{"formula": "H:Si(100)-2×1 with both atoms of every dimer singly terminated", "case": "reaction Si-H* + Si2Cl6 → Si-Cl* + SiH(SiCl3)Cl2 (ligand's swap with surface hydrogen; SiCl3 = trichlorosilyl), 1.18 nm² surface cell", "xc": "RPBE//r²SCAN+rVV10", "remark": "not checked against measurements", "adsorption energy E_ads of the reactant (negative = exothermic) [eV]": 0.56, "E(separated products) − E(separated reactants) [eV]": 0.03, "E(adsorbed products before desorption) − E(separated reactants) [eV]": 0.31, "energy required to desorb the gaseous product [eV]": -0.27}